DFT results

Compound & Symmetry & Method & Remark & Formation energy per atom [eV per atom] \\
\hline
In₄NPAs₂ & No. 6 & PBE+D3(BJ) & doubtful: it includes the strain energy of another functional's geometry & 0.0 \\